With r²SCAN, we obtain for Sr2RuIrO6 (R-3, rhombohedral) a shear modulus G of 67.3 GPa, a Young's modulus of elasticity of 181 GPa, a ν of 0.34, a mass density of 7.68 g/cc, an inverse volume compressibility of 188 GPa and a universal anisotropy index A^U of 0.09.
With r2SCAN+U+rVV10, we obtain for (NH4)2CrF6 (P-3m1, trigonal) an atomic volume of 7.9 Å^3/atom.